Computed values

formula & space group & functional & electron effective mass [m_e] \\
\hline
Na3LiTi4Ir4Sn4 & P-43m & SCAN+rVV10 & 0.75 \\